Simulation summary

Cu₂Ti₅O₁₂ in P2₁/c, element: Cu / r²SCAN+U+rVV10 / principal EFG component Vzz at Cu: -19.77 10²¹ V/m² / Cu quadrupolar asymmetry parameter ηQ: 0.10 / ⁶³Cu quadrupole coupling constant: 105.17 MHz / ⁶³Cu nuclear quadrupole resonance frequency: 52.67 MHz